According to HSE06, a Ge-for-Sb substitution (GeSb) in Zn3SbI3 (space group Pm, monoclinic) (substituted fraction x = 1/4) has a calculated maximum gap around the Fermi energy of 1.230 eV and a calculated occupied-unoccupied gap of 0.000 eV.
At the PET-OMAD-S (machine-learned potential) level, CaSc2In3 (space group P4/mmm, tetragonal) shows a min. optical phonon freq. at Γ (imag. as negative) of 72.46 cm^-1.
According to AM05, TiTaCo2Al4 (space group Pmm2, orthorhombic) has a density of states within about 0.4 eV of the Fermi energy of 0.545 states/eV per atom.
According to PBEsol, the (110) face of TiNb2Mn3 (space group P4/mmm, tetragonal) (6.4 Å slab) has a mean NN distance of 2.547 Å, a z_max − z_min of the slab's atomic positions of 4.408 Å and a shortest interatomic distance d_min of 2.494 Å.
According to PBEsol, Ga substituting for Zn in La3ZnO6 (space group Cmc21) (1 in 4) has a density of states within about 0.4 eV of the Fermi energy of 0.797 states/eV per atom.
At the LDA level, Hf6CoPt (space group Pm-3, cubic) (remark: doubtful: it includes the strain energy of another functional's geometry) shows an energy of mixing ΔE_mix (reference states: Hf3Pt and Hf3Co, both in space group Pm-3n) of 4.834 meV atom⁻¹.
According to PBEsol, Zr2AgIn (space group P4/mmm, tetragonal) has a min. optical phonon freq. at Γ (imag. as negative) of 96.35 cm^-1.
According to DD-r²SCANH, Na5CuO2S (space group P4/mmm, tetragonal) has a calculated maximum gap around the Fermi energy of 4.431 eV and a calculated occupied-unoccupied gap of 4.431 eV.
According to r2SCAN, the (100) face of InGa3AlP5 (space group Imm2, orthorhombic) (7.8 Å slab) has a calculated direct band gap of 1.888 eV.
At the OFR2 level, HfZr2TiTe8 (space group P2/m) shows a density of states within about 0.4 eV of the Fermi energy of 0.370 states/eV per atom.
At the HSE06 level, a neutral Si vacancy (VSi) in SnGe2SiO8 (space group P2/m, monoclinic) (48-atom supercell, referenced to the pure elements) (remark: doubtful: it includes the strain energy of another functional's geometry) shows a ΔEf of 14.91 eV.
At the r2SCAN level, the (010) surface of V4Rh (space group C2/m) (8.3 Å film) shows a density of states within about 0.2 eV of the Fermi energy of 1.115 states/eV per atom.
At the LDA level, a sheet of In6TeS3Se2 (space group Cm) (2 layers) (remark: doubtful) shows an electron affinity of 4.96 eV.
At the EAM (force field) level, Ta3Pt (space group Pm-3n, cubic) shows a mean atomic volume of 18.1 A^3/atom.
According to HSE06, Pb substituting for Ti in TiAl3N4 (space group I4/mmm) (20% Pb) has a density of states within about 0.4 eV of the Fermi energy of 0.145 states/eV per atom.
At the PBEsol+DMFT level, SrFeRhP2 (space group I-4m2) shows a largest long-lived d-shell local moment in the paramagnetic state of 0.189 Bohr magnetons, a maximum equal-time d-shell moment of 1.737 Bohr magnetons and a quasiparticle mass enhancement of 1.211.